Calculated properties

Calculations on an atomically thin sheet of Ir1 Ni1 Se4 (space group C2/m, #12) (number of layers: 3) with r2SCAN+rVV10 yield a work function of 5.57 eV.